Formula; Case; Method; Remark; Result
anatase polymorph of TiO2 with 1 Ti-site vacancy and substitution of 4 O by F per 16 formula units; lowest arrangement found, stress-free, space group C2, the ideal anatase cell's axes a ≤ b, single domain at 0 K and fixed strain; DFT (LDA); the same calculation in r2SCAN+rVV10 missed its lab check; "εr along b between E = −1 and +1 MV/cm 49.8; induced polarization ΔPb at 1 MV/cm (E ∥ b, polarity with the weaker response) 4.28 μC/cm2; energy storage density at 1 MV/cm along b, in the stiffer direction 2.12 J/cm³; induced polarization ΔP at E = 1 MV/cm in the more polarizable sense of b 4.36 μC/cm2; b-axis energy storage density (ESD) at 1 MV/cm in the softer sense 2.17 J/cm³"
bare Mo(110) surface; "surface Mo atom (bonded to 10 Mo, and to Cl and Ti of the adsorbate; 0.1 Å above the adsorbate-free surface's top heavy atom; one of 3 alike) beside the adsorbed product of the step TiCl3* → TiCl2* + Cl* (earlier: TiCl4 dissociates at its bond to Cl), coverage 0.89 per nm²"; PBEsol ΔSCF on r2SCAN+rVV10 geometries; "its lab check passed, but had no case like this; the product may have lower forms"; "Mo 3d5/2 core-level binding energy relative to EF (calibrated against one experimental peak) 227.74 eV; XPS chemical shift of Mo 3d5/2 from the substrate component -0.15 eV"
MgSiO3 (amorphous); reaction Si-O + H2O → Si-OH + H-O of one molecule with one Si-O bond, mean over 3 typical bonds; r2SCAN+rVV10; "barely checked against measurements; a learned potential made the glass; probably about 0.2 eV too low, to judge by coupled cluster on molecules; the search is unsure in glasses with a metal; at some sites the attacked bond doesn't fully break; includes the molecule's move from another atom, where it may react more easily"; barrier to reaction from the molecule's energetically most favourable state beside the bond 1.95 eV
reaction Ru(C6H6)(tmm)(g) → Ru(s) + 7 C(s) + 3 CH4(g); tmm: trimethylenemethane; rev-vdW-DF2; this method missed its lab check, putting depositions too far uphill; "electronic energy change of the reaction, ΔE -5.36 eV; reaction Gibbs energy at 200 °C with all gaseous species at partial pressures of 1 bar -6.56 eV; reaction Gibbs energy at 300 °C with all gaseous species at partial pressures of 1 bar -6.78 eV; reaction Gibbs energy at 400 °C with all gaseous species at partial pressures of 1 bar -6.99 eV"
Ni(CH2CCH2)Cp adsorbed on Ni-terminated δ-Ni2Si(100) (axes b < a < c); -; rev-vdW-DF2; -; "shortest Ni-Si distance (adsorbate Ni, surface Si) 2.27 Å; shortest bond from adsorbate Ni to surface Ni 2.52 Å; shortest C-Ni distance (adsorbate C, surface Ni) 2.00 Å; d_max(Ni-C) within the adsorbate 2.03 Å; max. C-C bond length (adsorbate) 1.51 Å"
polar orthorhombic (Pca21) Hf0.5Zr0.5O2 with Si on 3.12% of the cation sites and uncompensated vacancies on 1.56% of the O sites; stress-free, one quasi-random Zr16Hf15SiO63 cell, uniform polarization reversal through the tetragonal structure; r2SCAN+rVV10; "this method missed its lab check; real films switch at far lower fields"; "intrinsic coercive field from max. dE/dP along the path, forward switching 9.8 MV/cm; intrinsic coercive field for backward switching, from the steepest slope of the energy path 7.6 MV/cm"
splitting of chemisorbed AlBrI2 into adsorbed AlI2 and a bromine adatom on Al-terminated Al3Ta(110); -; rev-vdW-DF2; this method puts whole depositions too far uphill; ΔEr (each adsorbed species calculated separately) 0.33 eV
alpha-quartz SiO2; oxygen vacancy, charge +1, spin 1/2, about C1 symmetry, nucleus: O with 2 Si at 1.61 Å, 4.2 Å from the atom with the most spin, mean of 2 alike; DD-PBE0 on HSE06 geometries; this charge is never the stable one; "isotropic hyperfine parameter a for ¹⁷O -3.16 MHz; electron–nuclear dipolar coupling constant T for ¹⁷O (A∥ = A_iso + 2T) -0.33 MHz; ¹⁷O CQ -5.46 MHz; local spin population from Voronoi analysis 0.002 electrons"
Si0.5Ge0.5(100)(2×1)-H with all dimer atoms singly H-terminated; reaction Si-H* + TiCl4 → Si-TiCl3* + HCl (ligand exchange on a hydrogen-ended surface), 1.22 nm² cell; transition-state theory on HSE06-D3(BJ)//r2SCAN+rVV10 with a ωB97M-V cluster correction; "not checked against measurements; one random arrangement of the alloy"; "log10 of the number of barrier crossings per second per free site from the gas at 1 Torr, 100 °C -13.1; log10 of the number of barrier crossings per second per free site from the gas at 1 Torr, 200 °C -9.9; log10 of the number of barrier crossings per second per free site from the gas at 1 Torr, 300 °C -7.8; log10 of the number of barrier crossings per second per free site from the gas at 1 Torr, 400 °C -6.2; log10(k/s⁻¹) from the adsorbed state at 100 °C -8.7; log10(k/s⁻¹) from the adsorbed state at 200 °C -4.2"
bare W(110); "N atom (in C2H6N; bonded to 2 C, and to 2 W of the surface) of the adsorbed product of the step Ti(NMe2)4 → Ti(NMe2)3* + NMe2*, coverage 0.88 per nm²"; RPBE ΔSCF on r2SCAN+rVV10 geometries; "its lab check passed, but had no case like this; the product may have lower forms"; N 1s core-level binding energy relative to EF (calibrated against one experimental peak) 398.68 eV
a-InGaZnO4 (cooling rate 3 K/ps); "O atom (of a hydroxyl; neighbours Ga at 1.95 Å (which has 5 O), In at 2.14 Å (6 O); H at 0.982 Å; 0.98 Å from the defect) at interstitial H (charge +1; as a hydroxyl; nearest metals Ga at 2.3 Å, Ga at 2.7 Å, In at 2.8 Å, Zn at 2.9 Å and In at 3.0 Å)"; r2SCAN ΔSCF; "a learned potential made the glass; includes a lasting rearrangement of the glass; without the cell's charged background, about 0.2 eV higher per unit of positive charge"; O 1s core-level binding energy shift relative to the O average in the defect-free film 0.87 eV
intermediate of the gas-phase reaction HfCpCl3 + HOSiH2OSiH2OH → Hf(OSiH2OSiH2OH)Cl3 + CpH; "singlet, whose only reacting bonds are the old Hf-C and the old H-O and the new Hf-O and the new H-C; path: direct proton transfer from the second OH; second reactant: a molecular model of a pair of neighbouring silanols; surface modeled: silica"; ωB97X-D3(BJ); -; "Hf–C separation for the bond that undergoes scission in the reaction 2.89 Å; MBO of the Hf–C bond that breaks in the reaction 0.35; H-O distance (shorter bond that the reaction breaks) 0.97 Å; H-O Mayer bond order (shorter bond that the reaction breaks) 0.89; H-O distance (longer bond that the reaction breaks) 2.65 Å; H-O Mayer bond order (longer bond that the reaction breaks) 0.00"